{"compound": "Mg2AgGaSe4", "space_group": "I-42m", "system": "(100) surface, 8.9 Å film", "method": "mBEEF", "electron affinity (EA) [eV]": 4.76}
{"compound": "RbGeVCl6", "space_group": "P312", "system": "(11-20) surface, 6.5 Å film", "method": "DFT (PBEsol)", "electron affinity (EA) [eV]": 4.54}
{"compound": "InAl5N3As3", "space_group": "Cm, monoclinic", "method": "DFT (LDA)", "remark": "doubtful: it includes the strain energy of another functional's geometry", "formation energy [eV atom⁻¹]": -0.68}
{"compound": "CaMg3Zn8", "space_group": "Cm, monoclinic", "system": "neutral zinc-site vacancy (site 3 of 4), 36-atom simulation cell, with respect to the elemental phases", "method": "DFT (LDA)", "remark": "doubtful: it includes the strain energy of another functional's geometry", "formation energy E_f [eV]": 0.80}
{"compound": "(110) MoMnIrSi surface", "space_group": "F-43m, cubic", "system": "8.4 Å thick layer", "method": "DFT (PBEsol)", "remark": "doubtful", "work function φ [eV]": 4.68}
{"compound": "AgAlSe2O8", "space_group": "C2/m, monoclinic", "system": "zinc substituting for aluminum, 1 out of 4", "method": "DFT (PBEsol)", "energy of substitution [eV]": 4.75}
{"compound": "Mg2GeSe4", "space_group": "I-42m, tetragonal", "method": "TASK", "me* [m_e]": 0.84}
{"compound": "Pd3Ni3Ag2Sn4", "space_group": "P2/m, monoclinic", "method": "r2SCAN+SOC", "DOS within ~0.4 eV of EF [states/eV per atom]": 0.357}
{"compound": "WV3Se8", "space_group": "Cm", "method": "r2SCAN+D3(BJ)", "formation energy [eV atom⁻¹]": -0.76}
{"compound": "BaCoO3 (barium cobaltite)", "space_group": "Cmcm, orthorhombic", "system": "(010) facet, 9.6 Å thick layer", "method": "HISS", "ionization energy [eV]": 5.24}
{"compound": "(101) Hf2NiZnN surface", "space_group": "P4/nmm, tetragonal", "system": "13.0 Å thick layer", "method": "DFT (r2SCAN)", "mean distance to the closest neighbouring atom [Å]": 2.291, "geometric slab thickness excluding atomic radii [Å]": 12.91, "smallest interatomic separation [Å]": 2.047}
{"compound": "(001) lacunar spinel V4GaS8 surface", "space_group": "F-43m, cubic", "system": "4.8 Å thick layer", "method": "DFT (PBEsol)", "work function φ [eV]": 5.22}
{"compound": "BaCaFe2O6", "space_group": "P4/mmm, tetragonal", "system": "strontium substituting for calcium, 1 out of 4", "method": "DFT (PBEsol)", "DOS within ~0.4 eV of EF [states/eV per atom]": 0.246, "spin polarization near the Fermi level [%]": -33.26, "total magnetic moment per cell [μ_B]": 27.45, "maximum local spin moment [μ_B]": 2.679}
{"compound": "(11-20) Ge3Si6C surface", "space_group": "R3m, rhombohedral", "system": "3.7 Å thick layer", "method": "DFT (PBEsol)", "electron affinity (EA) [eV]": 4.53}
{"compound": "ScSe (scandium monoselenide)", "space_group": "P63/mmc, hexagonal", "method": "vdW-DF-cx", "DOS within ~0.4 eV of EF [states/eV per atom]": 0.695}
{"compound": "Ta2Nb4C3", "space_group": "Cm", "system": "Mo substituting for Nb (site 4 of 4), 1 in 12", "method": "hybrid DFT (HSE06)", "energy of substitution [eV]": 0.83}
{"compound": "(11-20) GaB2P2Sb surface", "space_group": "P3m1, trigonal", "system": "3.6 Å thick layer", "method": "DFT (r2SCAN)", "mean distance to the closest neighbouring atom [Å]": 1.987, "geometric slab thickness excluding atomic radii [Å]": 2.525, "smallest interatomic separation [Å]": 1.830}
{"compound": "L21 MnFe2Si", "system": "chromium substituting for manganese, 1 out of 8", "method": "r2SCAN-L", "DOS within ~0.4 eV of EF [states/eV per atom]": 0.774, "spin polarization near the Fermi level [%]": 88.50, "total magnetic moment per cell [μ_B]": 23, "maximum local spin moment [μ_B]": 2.512}
{"compound": "Y3IrPd2Al3", "space_group": "P-62m, hexagonal", "method": "DFT (r2SCAN)", "DOS within ~0.2 eV of EF [states/eV per atom]": 0.619}
{"compound": "(110) Ru5Pt4 surface", "space_group": "I4/mmm, tetragonal", "system": "11.5 Å thick layer", "method": "DFT (r2SCAN)", "DOS within ~0.2 eV of EF [states/eV per atom]": 0.977}
{"compound": "Sc2SbAsO8", "space_group": "P-1", "method": "SevenNet-l3i5 (machine-learned potential)", "GH [GPa]": 96.62, "Young's modulus (Voigt–Reuss–Hill average) [GPa]": 243.7, "Γ-point frequency of the computational cell's topmost phonon branch [cm⁻¹]": 739.5, "excess enthalpy over a mechanical mixture of P21/c ScSbO4 and P21/c ScAsO4 [meV per atom]": 9.121, "ν (Hill average)": 0.261, "aggregate compressional wave velocity VP [km s⁻¹]": 7.738}
{"compound": "MoWS3", "space_group": "Pm, monoclinic", "method": "GFN1-xTB (tight binding)", "DOS within ~0.4 eV of EF [states/eV per atom]": 0.355, "excess enthalpy over a mechanical mixture of P21/m Mo2S3 and P21/m W2S3 [meV per atom]": -30.23}
{"compound": "(100) TiPt3 surface", "space_group": "I4/mmm, tetragonal", "system": "9.7 Å thick layer", "method": "hybrid DFT (HSE06)", "calculated energy gap [eV]": 0.00}
{"compound": "SnGe12Si3", "space_group": "P3m1, trigonal", "system": "antimony substituting for silicon (site 2 of 3), 1 out of 9", "method": "DFT (r2SCAN)", "unit-cell parameter a [Å]": 4.038, "c [Å]": 26.40, "mean dopant-site bond length (CN = 4) [Å]": 2.661, "relative change in volume per atom [%]": 1.579}